Computed values

baddeleyite-type titanium(IV) oxide (space group P2<sub>1</sub>/c) / r²SCAN / computed band gap 2.70 eV; vs expt.: TiO2 (phase not stated): band gap = 3.2 eV (bulk)
trigonal AuSnSb (space group P3m1), under an applied pressure of 6 GPa / r²SCAN / change in volume -7.093 %
monoclinic Ba<sub>2</sub>Bi<sub>2</sub>O<sub>2</sub>S<sub>3</sub> (space group C2/m) / CHGNet 0.3.0 (machine-learned potential) / volume 25.5 Å³/atom
tetragonal Ti<sub>2</sub>ZnPb (space group P4/mmm) / LDA (remark: without LO-TO splitting) / top optical phonon 286 cm-1
monoclinic Na<sub>4</sub>H<sub>2</sub>O<sub>2</sub>BrCl (space group Pm) / PBEsol / mean electronic relative permittivity 2.640 / long-wavelength refractive index (mean over directions) 1.625
hexagonal YZrCu<sub>2</sub>Al<sub>2</sub> (space group P-6m2) / optB88-vdW / volume 18.5 Å³/atom
Ca4CdAs (space group P4/mmm) / HSE06 / computed band gap 0.00 eV
cubic InB<sub>3</sub>N<sub>4</sub> (space group P-43m) / PET-OMAD-S (machine-learned potential) (remark: without LO-TO splitting) / top optical phonon 994 cm-1
tetragonal Hf<sub>2</sub>V<sub>2</sub>C<sub>3</sub> (space group I4/mmm) / r²SCAN+SOC / energy of formation -0.63 eV/atom
orthorhombic GaInNAs (space group Pmn2<sub>1</sub>), -3% biaxial strain parallel to (001), zero out-of-plane strain / r²SCAN / mean distance to the nearest neighbour 2.089 Å / shortest distance from Ga to its first shell of neighbours 1.914 Å / longest distance from Ga to its first shell of neighbours 1.914 Å
Al2NP (space group Pmn21) / HSE06 / computed smallest direct gap 1.103 eV
tetragonal Y<sub>2</sub>Ga (space group I4/mcm) / PBEsol / lowest optical phonon at the zone centre (negative if imaginary) -61.09 cm⁻¹